[DFT-PBEsol] SnGe2C3 [Cc], P1 order: hole mass (harmonic mean over directions) = 0.310 m_e, shear modulus (Hill average) = 124.4 GPa, Young's modulus (Hill average) = 298.5 GPa, highest zone-centre vibration of the computed cell = 730.9 cm⁻¹, energy relative to the Imm2 order = -1.837 meV/atom